wurtzite ZnO in P63mc, Mo_{Zn}, charge +4, atom: Zn with 4 O at 1.90 to 2.37 Å, 3.3 Å from the defect by r²SCAN ΔSCF (remark: such values missed their lab check, which had only other elements) -> Zn 2p core-level shift relative to the perfect crystal 2.05 eV, Zn 2p BE shift due to initial-state effects, relative to the perfect lattice 2.15 eV, screening contribution to the Zn 2p binding-energy shift with respect to the pristine crystal -0.10 eV